- Bi2Te2S (R3m): r²SCAN+rVV10 ρ<sub>calc</sub> 7.39 g/cc, energy above the lowest-energy combination of other phases 53 meV atom⁻¹, cohesive energy per atom 2.92 eV per atom; vs measured: Bi2Te2S (tetradymite, R-3m): density = 7.5 g/cm³ (natural mineral)
- Th<sub>2</sub>SnC<sub>6</sub> (P-3m1): r2SCAN meta-GGA net magnetization 0.00 Bohr magnetons per atom
- NaAuTe (Pmma): r²SCAN+rVV10 net magnetization 0.00 Bohr magnetons per atom
- SeBr2Cl2 (I-42m): r²SCAN+rVV10 with independent particles and HSE06's gap, at 589 nm birefringence at 589 nm (if below the direct band gap) 0.253, index of refraction at λ = 589 nm (if hν is below the direct bandgap) 2.55
- ZrSnS<sub>4</sub> (P2/m): r²SCAN+rVV10 net magnetization 0.00 Bohr magnetons per atom
- Na3HO (R3c): the Wannier-Mott model (on r²SCAN's masses and permittivity) excitonic binding energy E<sub>B</sub> from the Mott–Wannier model 0.747 eV, exciton Bohr radius (Wannier-Mott model) 3.3 angstrom
- half-Heusler LiMgP (F-43m): r²SCAN+rVV10 ρ<sub>calc</sub> 1.94 g/cc, energy above the lowest-energy combination of other phases -92 meV atom⁻¹, cohesive energy per atom 3.23 eV per atom
- Sr3BiN (Pm-3m): r²SCAN's bands fitted to HSE06's (with spin-orbit coupling) E<sub>g</sub> used (HSE06+SOC) 0.58 eV
- YAu3 (Pmmn): r2SCAN meta-GGA photon-energy span of the hyperbolic band 0.00 eV, chroma C* 12, CIE L* 82, redness (a*) 0.00, CIE b* 12, lowest principal plasma energy 4.35 eV
- Na3Tb(BO3)2 (P212121): r²SCAN, at 300 K with vibrations phonon-corrected volume V at 300 K from the r2SCAN meta-GGA 12.49 A^3/atom
- rhombohedral antimony(III) selenide: r²SCAN+rVV10 net magnetization 0.00 Bohr magnetons per atom
- Na<sub>5</sub>InS<sub>2</sub> (P4/nmm): r²SCAN+rVV10 heat of formation -0.96 eV per atom
- K2AuBi (Cmcm), gap: HSE06, wavelength: 589, thickness: 500: r²SCAN+rVV10 calculated Kane energy E<sub>P</sub> of the lowest direct interband transition 0.41 eV
- LaB<sub>2</sub>C<sub>4</sub> (Pmma): r2SCAN meta-GGA ρ<sub>calc</sub> 4.31 g/cc, energy above the lowest-energy combination of other phases 69 meV atom⁻¹, cohesive energy per atom 6.98 eV per atom, Fermi-level density of states 0.17 per eV per atom
- NaScTi<sub>2</sub>O<sub>6</sub> (Pc): HSE06, on the structure from r²SCAN high-frequency dielectric constant (HSE06) 5.09
- RbNaCuI<sub>3</sub> (Cmcm): HSE06 hybrid DFT calculated electronic band gap 3.83 eV
- Rb<sub>2</sub>LiYF<sub>6</sub> (Fm-3m): HSE06 hybrid DFT heat of formation -3.46 eV per atom
- Li2TiS3 (Imm2): r²SCAN+rVV10 atomic volume 16.4 A^3/atom
- osarsite (OsAsS) (P21/c): r2SCAN meta-GGA total (electronic + ionic) dielectric constant 22.2
- LiInSe<sub>2</sub> (LISe) (R-3m): r2SCAN meta-GGA Fröhlich energy-loss rate per hot electron 2.609 eV/ps, polar optical phonon (POP) emission time τ<sub>em</sub> for hot electrons 8.7 fs, effective mass m* of hot electrons 0.411 m0, Fröhlich cooling rate of a hot hole 4.473 eV/ps, hot-hole Fröhlich scattering time for phonon emission 5.1 fs, hot-carrier effective mass (holes) 0.866 m0
- GaOI (Pca2<sub>1</sub>): r²SCAN, averaged at 300 K ⟨m<sub>h</sub>*⟩ 1.05 m0
- Sr<sub>2</sub>PdO<sub>3</sub> (Immm): r2SCAN meta-GGA highest zone-centre vibrational wavenumber excluding the longitudinal-optical (LO) shift 624 cm^-1, frequency of the lowest-lying optical mode -89 cm^-1
- Cd<sub>6</sub>Ti<sub>6</sub>O<sub>17</sub>(TeO<sub>3</sub>) (P1): r2SCAN meta-GGA net magnetization 0.00 Bohr magnetons per atom
- Ba<sub>2</sub>CaCl<sub>6</sub> (P-62m): r2SCAN meta-GGA ion-clamped dielectric constant 3.22